Computed values

When pseudomorphic tantalum on the bare (100) face of cubic-phase TaN is calculated with RPBE (remark: the same calculation in r2SCAN+rVV10 missed its lab check on wetting; depends on the slab's thickness, as the crystal is unstable; a layer relaxed to another structure in this method; includes a change of the substrate itself; a soft, vacancy-free slab, unlike the real crystal), the ΔEf (ML 2) per atom vs. unstrained bulk metal is -0.12 eV.
When Si3Ge (P-4m2) with V on 2.08% of the Si sites (7.5×10²⁰ cm⁻³) (ordered alloy, periodic array of neutral dopants, site beside 2 Si and 2 Ge, at the undoped r2SCAN lattice, site symmetry mm2, no spin-orbit coupling) is calculated with HSE06 on r2SCAN geometries (remark: not checked against measurements; another form is close in energy, and other methods may prefer it), the average majority-spin V d-level energy in the conduction band above the valence-band edge is 1.34 eV, the bottom of the majority-spin V d level in the conduction band, above the valence band edge is 0.98 eV, the top of the vanadium d level, majority spin, in the conduction band, above the valence band edge is 1.82 eV, the occupation of the majority-spin V d level in the conduction band is 0.0 % and the PDOS weight on V of the majority-spin V-d conduction-band level is 57 %.
We ran r2SCAN+rVV10 on the band of the skeletal bend at C bonded to O and Ru (mixed with the skeletal bend at Ru bonded to six C and O; the lower in wavenumber of 2 such; one mode per cell) at the reacting site after the step Ru(chd)(CO)3 → Ru(chd)(CO)2* + CO (chd = 1,3-cyclohexadiene) on hydroxylated α-Al₂O₃(0001) with a bridging OH density of 15.3 nm⁻² (1.4 nm² surface cell) (remark: the product may have lower forms; less sure, as it couples to atoms that were held) and found that its contribution of the assigned motion to the band is 43 %.
We ran r2SCAN on HSE06 geometries on a La-on-Zr substitution adjacent to a Nb-on-Zr substitution (LaZr–NbZr) in m-ZrO₂ (charge +1, spin 1/2, about C1 symmetry, nucleus: Nb with 7 O at 1.87 to 2.30 Å, part of the defect, 4.65 Å from the atom with the most spin) (remark: a lower, rearranged state exists) and found that its atomic spin population (Voronoi partitioning) is 0.000 electrons.